DFT results

aluminum nitride, under uniaxial strain of +1% in the [11-20] direction by PBEsol → low-frequency dielectric constant 9 [lab value: unstrained AlN (P63mc): static permittivity = 8.8 (at 10 GHz)]
hafnium titanate [P-4m2, No. 115], under 20 GPa pressure by GW (G₀W₀@PBE) → calculated energy band gap 4.0 eV [lab value: HfTiO4 (orthorhombic, Pbcn): optical gap = 3.42 eV (film, annealed, indirect allowed transition, XPS Hf:Ti 0.38:0.62, optical absorption)]
Hf2Zr5N7 [C2/m, No. 12], C2/m atomic arrangement with 38% mixed pairs by PBE → formation energy -2.0 eV atom⁻¹
ZrZn3 [P63/mmc] by PBEsol → theoretical density 7.595 g/cm3, average nearest-neighbor distance ⟨d_NN⟩ 2.697 angstrom, cell parameter a 5.810 angstrom, cell length c 4.298 angstrom, average distance from the Zr site to its 12 nearest neighbors 2.847 angstrom